r2SCAN+rVV10 run on Tl₆PbCd₉Te₆F₁₄ in I4̄m2 finished: volume = 22.9 Å³/atom
r2SCAN+rVV10 with HSE06 band edges run on Fm-3m Ag(111) on P3121 Se(10-10) (remark: this method failed a lab check: a barrier's change between two metals on one substrate) finished: electron barrier = 0.550 eV, hole barrier = 1.03 eV
r2SCAN+rVV10 run on hexagonal Ti (0001) on top of rhombohedral InF₃ (0001) finished: shortest distance across = 2.05 Å, interface dipole = -1.45 eV
r2SCAN+rVV10 run on fcc Co (110) on top of monoclinic HfO₂ (101̄) finished: shortest distance across = 1.87 Å, interface dipole = 0.630 eV
r2SCAN+rVV10 run on P42/mnm MgF2(100) on Fm-3m SnTe(100) finished: work of separation = 0.317 J/m², shortest distance across = 2.79 Å, interface dipole = 0.218 eV
r2SCAN+rVV10 with HSE06 band edges run on bct In (101) on top of cubic BAs (111)A, lattice match 2 (remark: this method failed a lab check: a barrier's change between two metals on one substrate) finished: electron barrier = 1.42 eV, hole barrier = 0.337 eV
r2SCAN+rVV10 with HSE06 band edges run on cubic ZnAl₂O₄ (100) deposited on cubic ZnGa₂O₄ (100), lattice match 2 finished: valence offset (film less substrate) = 0.216 eV, conduction offset (film less substrate) = 1.84 eV
r²SCAN run on (111) Sc₆In₂O surface in Fm3̄m finished: work function = 3.82 eV